First-principles data

triclinic RuCr2Sr6O12 (space group P-1) by r²SCAN+U -> bulk over shear modulus 1.70, longitudinal sound speed 6.64 km/s, transverse sound speed 3.81 km/s, mean sound speed 4.23 km/s, Debye temperature 532 K, minimum lattice thermal conductivity 1.4 W/(m K)
Y6CuSe3S2 (space group C2/m) by r²SCAN (remark: metallic, and in good metals electrons carry most of the heat) -> bulk over shear modulus 1.62, longitudinal sound speed 5.10 km/s, transverse sound speed 2.97 km/s, mean sound speed 3.29 km/s, Debye temperature 344 K, minimum lattice thermal conductivity 0.76 W/(m K)